Q: What does HSE06 hybrid DFT give for FeTa₂F₁₂ (#2)?
A: The maximum absolute local magnetic moment on Fe (atomic-sphere integration) is 3.47 μ_B.